Calculated properties

A Ta substitutional on Hf (Ta_Hf) in o-HfO2 in Pca21 (charge 0, spin 1/2, about C1 symmetry, nucleus: Ta with 7 O at 2.02 to 2.25 Å, part of the defect and with the most spin) was studied in DD-PBE0 on HSE06 geometries (remark: transition-metal guests' couplings missed their lab check; the electron may be partly the host's own; the orbital term is left out, and may be large; the isotropic part lacks core polarization), where its anisotropic hf constant b(¹⁸¹Ta) (defined by A∥ = a + 2b) equals -76.3 MHz.
The Ga–Ta complex (Ga_Hf–Ta_Hf) in Hf1 O4 Zr1 in Pc (polar orthorhombic phase, Hf and Zr in alternate (001) planes, charge -1, spin 1/2, about C1 symmetry, nucleus: Ta with 7 O at 1.98 to 2.33 Å, part of the defect and with the most spin) was studied in PBEsol on HSE06 geometries (remark: transition-metal guests' couplings missed their lab check; the orbital term is left out, and may be large; the isotropic part lacks core polarization), where its anisotropic hf constant b(¹⁸¹Ta) (defined by A∥ = a + 2b) equals -62.9 MHz.